- Si(001) with an overlayer of SiO2, Si atom (bonded to 3 Si at 2.34 to 2.39 Å; 0.0 Å from the defect's centre; 0.8 Å into the Si from the interface) at a Si dangling bond (backed by three Si, a centre of the Pb family) (charge -1; 0.8 Å into the Si from the interface) in a stack: HSE06 ΔSCF (remark: atoms' shifts narrowly missed their lab check; one small model of the interface; the frozen core made Si's shifts 12% too large in test molecules) core-level Si 2p binding-energy shift (relative to the mean line inside the Si without the defect) -1.28 eV
- nitrided SiO2 on the polar faces of 4H-SiC, Si atom (bonded to 3 O at 1.59 to 1.65 Å and 1 N at 1.72 Å; 3.5 Å from the defect's centre; 1.7 Å into the amorphous SiO2 from the interface at the Si face (0001) of 4H-SiC) at interstitial H (charge +1; 1.4 Å into the amorphous SiO2 from the interface at the Si face (0001) of 4H-SiC) in a stack: PBEsol ΔSCF on HSE06 geometries (remark: atoms' shifts narrowly missed their lab check; one small model of the interface; the frozen core made Si's shifts 12% too large in test molecules; includes this model's interface dipole) core-level Si 2p binding-energy shift (relative to the mean line inside the 4H-SiC without the defect) 2.22 eV, initial-state part of the Si 2p shift (relative to the mean line inside the 4H-SiC without the defect) 1.19 eV, final-state (screening) part of the Si 2p shift (relative to the mean line inside the 4H-SiC without the defect) 1.03 eV